First-principles data

With r²SCAN ΔSCF, we obtain for a silicon-on-carbon antisite defect neighboring phosphorus incorporated on the carbon sublattice (Si<sub>C</sub>–P<sub>C</sub>) in 4H-silicon carbide (4H polytype, charge +1, on the C site with 4 Si at 1.88 to 1.90 Å and the C site with 4 Si at 1.89 Å, atom: P with 4 Si at 2.13 to 2.15 Å, part of the defect) (remark: such values missed their lab check, which had only other elements) a P 2p core-level shift with respect to P_Si in the +1 charge state of -3.09 eV, a P 2p BE shift due to initial-state effects, relative to the P-on-Si defect at q = +1 of -2.97 eV and a final-state contribution to the P 2p core-level shift relative to P on the Si site in charge state +1 of -0.12 eV.
Calculations on the gas-phase dissociation AlCl2(hmds)⁺ → AlCl(hmds)⁺ (rearranged) + Cl (hmds: bis(trimethylsilyl)amido) with ωB97M-V//ωB97X-D3(BJ) (remark: not checked against measurements) yield a reaction energy for dissociation at 0 K of 2.55 eV.
With G0W0@ωB97X-D3(BJ)//ωB97X-D3(BJ), we obtain for gaseous Ti(SiH3)(NMe2)3 (name: tris(dimethylamido)(silyl)titanium) (remark: not checked against measurements) a binding energy of occupied level 13 counted down from the HOMO, degenerate levels counted once of 19.9 eV, a binding energy of occupied level 14 counted down from the HOMO, degenerate levels counted once of 22.9 eV and a binding energy of occupied level 15 counted down from the HOMO, degenerate levels counted once of 27.2 eV.
Calculations on H substituting for one Ru atom 3.9 Å beneath the stepped Ru(10-15) surface (H relaxed to one side of the vacancy, including the energy of vacancy formation) with BEEF-vdW on rescaled rev-vdW-DF2 geometries (remark: the same calculation in rev-vdW-DF2 missed its lab check on pure metals) yield a defect formation energy of substitutional H at Ru site, referenced to gaseous ½ H<sub>2</sub> and elemental solid Ru of 2.63 eV.